DFT results

Calculations on AcLaTl2SeS3 in Pm with SG4 yield a highest phonon frequency at q = 0 for the cell used in the calculation of 234.1 cm^-1 and an excess enthalpy over a mechanical mixture of P2/m AcLaTl2Se4 and P2/m AcLaTl2S4 of -1.256 meV/atom.

With PET-OMat-S (machine-learned potential), we obtain for IrRuNi2Si2 in P4mm a highest phonon frequency at q = 0 for the cell used in the calculation of 445.2 cm^-1.